Within MACE-MPA-0+D3(BJ) (machine-learned potential), In3Ga5P2As6 in R3m (+1.6% biaxial strain in the (0001) plane) is found to have a lowest zone-centre optic mode frequency (negative when imaginary) of 25.09 1/cm.
Within r²SCAN, CdCs2O4Zr in #82 is found to have a lowest zone-centre optic mode frequency (negative when imaginary) of 56.20 1/cm.
Within MACE-MPA-0 (machine-learned potential), AgLu2Pd in #123 is found to have a lowest zone-centre optic mode frequency (negative when imaginary) of 56.06 1/cm.
Ru3Ta4 in #191 was studied in PBEsol, where its lowest zone-centre optic mode frequency (negative when imaginary) equals 72.41 1/cm.
AlAs4GaIn2 in #38 was studied in r²SCAN, where its lowest zone-centre optic mode frequency (negative when imaginary) equals 47.04 1/cm, its average κ_L at 300 K equals 20.25 W/m-K and its Tr(κ_L)/3 at 300 K with zero isotopic mass variance equals 20.33 W/m-K.
Within r²SCAN, CuF6MgNa in #149 is found to have a lowest zone-centre optic mode frequency (negative when imaginary) of 134.4 1/cm.
Within r²SCAN+D3(BJ), ordered GeS1.25Se0.75 in #6 is found to have a lowest zone-centre optic mode frequency (negative when imaginary) of 26.70 1/cm.
FLi6O5P in #216 was studied in SevenNet-l3i5 (machine-learned potential), where its lowest zone-centre optic mode frequency (negative when imaginary) equals -184.5 1/cm.